First-principles data

At the r²SCAN level, Rh2TaGa in I4/mmm shows an unscreened Drude ħω_p of 3.09 eV, a lowest unscreened intraband plasma energy over electric-field directions of 1.96 eV, a lowest plasmon energy ħω_pl of 17.70 eV, a total solar absorptance of an opaque surface of 47 %, a visible light transmission (VLT) through a 10 nm film of 18 % and a spectral width of the indefinite-permittivity range of 0.00 eV.
According to r²SCAN, Ag$_{3}$In$_{8}$La$_{3}$ in Immm has an unscreened Drude ħω_p of 2.35 eV, a lowest unscreened intraband plasma energy over electric-field directions of 1.93 eV, a lowest plasmon energy ħω_pl of 11.33 eV, a plasmonic FOM (−Re ε/Im ε) at 633 nm of 0.16, a total solar absorptance of an opaque surface of 38 % and a visible light transmission (VLT) through a 10 nm film of 19 %.
According to r²SCAN, In7Sn3 in C2/m has an unscreened Drude ħω_p of 6.05 eV, a lowest unscreened intraband plasma energy over electric-field directions of 5.39 eV, a lowest plasmon energy ħω_pl of 11.79 eV, a plasmonic FOM (−Re ε/Im ε) at 633 nm of 1.4, a total solar absorptance of an opaque surface of 17 % and a visible light transmission (VLT) through a 10 nm film of 15 %.
According to r²SCAN, CaRhSb in Pnma has an unscreened Drude ħω_p of 3.65 eV, a lowest unscreened intraband plasma energy over electric-field directions of 2.81 eV, a lowest plasmon energy ħω_pl of 15.29 eV, a total solar absorptance of an opaque surface of 47 %, a visible light transmission (VLT) through a 10 nm film of 48 % and a spectral width of the indefinite-permittivity range of 0.00 eV.